DFT results

InGaZnO4 in a low-density amorphous state at 5.24 g/cm³, O atom (bonded to 2 Ga and 1 Zn; 2.81 Å from the defect) at interstitial H (charge +1; as a hydroxyl; nearest metals In at 2.6 Å, Zn at 2.6 Å, Ga at 2.7 Å, In at 2.8 Å and Zn at 2.8 Å) | LAK on r2SCAN geometries (remark: such values missed their lab check; a learned potential made the glass; the sign means little, as η is near 1) | nuclear quadrupole coupling constant C_Q of ¹⁷O: -3.54 MHz